Calculations on EuCdGeS4 in Ama2 with LAK yield a V/N of 25.1 Å3/atom.